First-principles data

[DFT-r2SCAN] Ba2AgZn3 (space group Fmmm), neutral Zn interstitial, 24-atom cell, from the pure elements (remark: doubtful: it includes the strain energy of another functional's geometry): formation energy = 1.05 eV
[DFT-PBEsol] intermetallic Ir4In3Sn3 (space group #10): density of states within about 0.4 eV of the Fermi energy = 0.389 states/eV per atom
[TM] VTeSe4 (space group P-1) (remark: doubtful: it includes the strain energy of another functional's geometry): E_form = -0.36 eV/atom
[DFT-PBEsol] fergusonite gadolinium niobate, Ti_{Gd} center, 1/4 substitution: substitutional energy = 3.48 eV